Computed values

ThAg2BaI8 [P-1, triclinic]
functional: r2SCAN+rVV10
field gradient Vzz (Ag): -6.97 ×10²¹ V/m²
field gradient's asymmetry (Ag): 0.71
field gradient Vzz (Ba): 6.36 ×10²¹ V/m²
field gradient's asymmetry (Ba): 0.50
quadrupole coupling size (Ba): 36.3 MHz
highest NQR line (Ba): 18.9 MHz

Mo3SrBa4O12 [Immm, orthorhombic]
functional: r2SCAN+U
field gradient Vzz (Ba): 6.89 ×10²¹ V/m²
field gradient's asymmetry (Ba): 0.29
quadrupole coupling size (Ba): 39.3 MHz
highest NQR line (Ba): 19.9 MHz
field gradient Vzz (Sr): -4.62 ×10²¹ V/m²
field gradient's asymmetry (Sr): 0.49